{"formula": "HfTiPd2", "sg": "P4/mmm", "xc": "r²SCAN", "unscreened plasma energy of free electrons [eV]": 4.59, "lowest plasmon [eV]": 8.87, "plasmonic quality −ε1/ε2 at 633 nm": 0.64, "sunlight absorbed by an opaque piece [%]": 37, "daylight through a 10 nm film [%]": 37, "mean interband ε2 from 800 to 2500 nm": 44}